First-principles data

Ca2ZnAl2 (C2/m) / DFT-r2SCAN / σ_abs/V for a small spherical nanoparticle in water at λ = 400–700 nm: 21 μm²/μm³ / σ_abs/V for a small spherical nanoparticle in water at λ = 700–1350 nm: 5.6 μm²/μm³
monoclinic K2CoPd2O6 (No. 12) / r2SCAN+U / magnetisation μ_0M: 0.23 T